DFT results

Within DFT-HSE06, trigonal K4Te2(CO3) (P-3m1) is found to have a computed least direct gap of 1.88 eV.